(B4P5H20)(BF4) (space group P1, #1) by r²SCAN → magnetic moment per atom 0.0 Bohr magnetons per atom
Sr2Mg4InGa2AlN8 (space group P2/m, #10) by r²SCAN → magnetic moment per atom 0.0 Bohr magnetons per atom
calcium copper tungsten oxide Ca2CuWO6 (space group P-1, #2) by r2SCAN+U → magnetic moment per atom 0.0 Bohr magnetons per atom
Na2SnS2F2 (space group R-3m) by r²SCAN → magnetic moment per atom 0.0 Bohr magnetons per atom
intermetallic CoPt8 (space group I4/mmm, #139) by r²SCAN → magnetic moment per atom 0.5 Bohr magnetons per atom
nickel antimonide Ni3Sb (space group I4/mmm, #139) by r²SCAN → magnetic moment per atom 0.0 Bohr magnetons per atom
magnesium mercury cadmium antimonide Mg3HgCd2Sb12 (space group C2, #5) by r2SCAN+rVV10 → magnetic moment per atom 0.0 Bohr magnetons per atom
praseodymium tin oxide Pr2Sn2O7 (space group Fd-3m, #227) by r2SCAN+rVV10 (remark: 4f moments left out) → magnetic moment per atom 0.0 Bohr magnetons per atom
CuSbTeSe (space group R3m) by GGA-PBEsol → magnetic moment per atom 0.0 Bohr magnetons per atom
Cs7Ag4 (space group P3) by r²SCAN → magnetic moment per atom 0.0 Bohr magnetons per atom
chalcopyrite ZnSiSb2 by HSEsol → magnetic moment per atom 0.0 Bohr magnetons per atom
ZrTeS (space group C2/m, #12) by r2SCAN+rVV10 → magnetic moment per atom 0.0 Bohr magnetons per atom
β-As2Te3 by rev-vdW-DF2 → magnetic moment per atom 0.0 Bohr magnetons per atom
scandium manganese germanide ScMn2Ge2 (space group I4/mmm, #139) by r²SCAN → magnetic moment per atom 0.0 Bohr magnetons per atom
alpha-GeSe (space group Pnma, #62) by r²SCAN → magnetic moment per atom 0.0 Bohr magnetons per atom
Po5Te4I (space group R-3m, #166) by r2SCAN+rVV10 → magnetic moment per atom 0.0 Bohr magnetons per atom
cobalt tantalum oxide CoTaO4 (space group P21/c, #14) by r2SCAN+rVV10 (remark: the magnetic order is undecided) → magnetic moment per atom 0.0 Bohr magnetons per atom
lithium silver telluride Li4Ag2Te3 (space group P-3m1, #164) by r2SCAN+D4 → magnetic moment per atom 0.0 Bohr magnetons per atom
AgAl5 (space group P63/mmc) by r²SCAN → magnetic moment per atom 0.0 Bohr magnetons per atom
gallium vanadium oxide GaVO4 (space group P2/c, #13) by r2SCAN+U → magnetic moment per atom 0.0 Bohr magnetons per atom
LiMg3Zr4N8 (space group P-4m2) by r²SCAN → magnetic moment per atom 0.1 Bohr magnetons per atom
cesium neodymium tungsten oxide CsNdW2O8 (space group C2/c, #15) by r²SCAN (remark: 4f moments left out) → magnetic moment per atom 0.0 Bohr magnetons per atom
sodium indium antimonide NaInSb4 (space group F222, #22) by r2SCAN+rVV10 → magnetic moment per atom 0.0 Bohr magnetons per atom
RbAgSiTe3 (space group P213, #198) by r2SCAN+rVV10 → magnetic moment per atom 0.0 Bohr magnetons per atom
scheelite-type LiScF4 by r²SCAN → magnetic moment per atom 0.0 Bohr magnetons per atom
ordered Ga0.6Al0.4As (space group C2, #5) by HSEsol → magnetic moment per atom 0.0 Bohr magnetons per atom
calcium vanadium oxide Ca2VO4 (space group P21/c, #14) by r2SCAN+U (remark: the magnetic order is undecided) → magnetic moment per atom 0.1 Bohr magnetons per atom
Ba4ScCrMo2O12 (space group R-3m, #166) by r²SCAN → magnetic moment per atom 0.1 Bohr magnetons per atom
Ag2MgSiSe4 (space group I-42m, #121) by r2SCAN+rVV10 → magnetic moment per atom 0.0 Bohr magnetons per atom
LuAu2ScSe4 (space group P21/c) by r2SCANh → magnetic moment per atom 0.0 Bohr magnetons per atom
rubidium tin antimonide RbSn3Sb3 (space group P3m1, #156) by HSE06 → magnetic moment per atom 0.0 Bohr magnetons per atom
intermetallic TaNbZn4Ga2 (space group P4/mmm, #123) by r²SCAN → magnetic moment per atom 0.0 Bohr magnetons per atom